First-principles data

In5Cl3I2 (C2/m), (010) face, thickness t = 4.8 Å by DFT (PBEsol) → surface energy 0.09 J/m²
ZrCo2Ni4 (I4/mmm), (101) face, thickness t = 7.3 Å by PET-OMat-S (machine-learned potential) → surface energy 2.23 J/m²
FeCu2Al4 (I4/mmm), (101) surface, 7.6 Å film by hybrid DFT (HSE06) (remark: doubtful: it includes the strain energy of another functional's geometry) → surface energy 1.70 J/m²
Sc3CoCu2 (P4/mmm), (110) face, thickness t = 8.9 Å by r²SCAN+rVV10 (remark: doubtful: it includes the strain energy of another functional's geometry) → surface energy 1.71 J/m²
Y5CuGa4 (P4/mmm), (101) face, thickness t = 3.4 Å by HISS (remark: doubtful: it includes the strain energy of another functional's geometry) → surface energy 1.36 J/m²
Nb4InTe4Se4 (F-43m), (001) face, thickness t = 5.5 Å by PET-MAD-S 1.6 (machine-learned potential) → surface energy 0.24 J/m²
Ti2RhC (R-3m), (11-20) face, thickness t = 8.9 Å by SCAN+rVV10 (remark: doubtful: it includes the strain energy of another functional's geometry) → surface energy 2.67 J/m²
La2NiAl4Ge2 (I4/mmm), (100) face, thickness t = 8.5 Å by r²SCAN+rVV10 → surface energy 1.26 J/m²